First-principles data

We ran PBE on I substituting for Cl (site 3 of 3) in Cs5RbCl6 [P-3m1] (1 in 18) (remark: doubtful: it includes the strain energy of another functional's geometry) and found that its substitution energy E_sub is 0.8 eV.